First-principles data

| Crystal | System | Functional | Remark | Segregation energy at the most stable site, relative to a substitutional site in bulk CuAl2 (negative = favorable segregation) [eV] |
|---|---|---|---|---|
| P occupying Cu sites at the (211) twin boundary of θ-CuAl2 | 1 solute atom per 0.74 nm² | RPBE | not checked against measurements | -0.21 |